DFT results

With DFT (r2SCAN), we obtain for Ti2PtSiGe in Pmc21 an electronic density of states near the Fermi level (within about 0.4 eV) of 0.604 states/eV per atom.

Calculations on Ba4Zn6TlGaSn8 in I-42m with SOGGA yield an electronic density of states near the Fermi level (within about 0.4 eV) of 0.292 states/eV per atom.

Calculations on MnSe8Ti4 in R-3m with DFT (r2SCAN) yield an electronic density of states near the Fermi level (within about 0.4 eV) of 0.495 states/eV per atom, a spin polarisation of the electronic states near the Fermi level of 37.72 % and a maximum local spin moment of 4.372 μ_B.

Calculations on AgMnTe4Ti in Imma with hybrid DFT (HSE06) yield an electronic density of states near the Fermi level (within about 0.4 eV) of 0.302 states/eV per atom and a maximum local spin moment of 4.206 μ_B.

Calculations on Co in Cmcm (spin polarization neglected) with DFT (PBEsol) yield an electronic density of states near the Fermi level (within about 0.4 eV) of 2.453 states/eV per atom and a ΔE vs. the FM-initialized calculation of 181.2 meV per Co atom.

Calculations on As2CrNi3 in Ibam (cell parameters taken from CrPd3As2) with DFT (PBEsol) yield an electronic density of states near the Fermi level (within about 0.4 eV) of 1.139 states/eV per atom, a spin polarisation of the electronic states near the Fermi level of -2.56 % and a maximum local spin moment of 1.321 μ_B.

As measured, FePt3 (chemically disordered, Fm-3m) has a magnetic anisotropy constant of 0.006 MJ/m³ (film, uniaxial Ku, disordered by ion irradiation). As measured, FePt3 (phase not stated) has an ordered moment of 3.3 μB (for Fe). Calculations on FePt3 in I4/mmm with DFT (PBEsol) (remark: not the ground state) yield an electronic density of states near the Fermi level (within about 0.4 eV) of 1.186 states/eV per atom, a maximum local spin moment of 3.085 μ_B, a magnetocrystalline anisotropy constant K (K > 0 for an easy axis) of 2.828 MJ/m³ and an orbital contribution to the magnetic moment of the most magnetic element of 0.102 μ_B.

With GFN1-xTB (tight binding), we obtain for MgO4Ti2 in Cmcm (-3% isotropic strain within the (001) plane) an electronic density of states near the Fermi level (within about 0.4 eV) of 0.919 states/eV per atom, a total energy per atom referenced to zero strain of 12.41 meV atom⁻¹ and an average in-plane stress (tensile positive) of -7.822 GPa.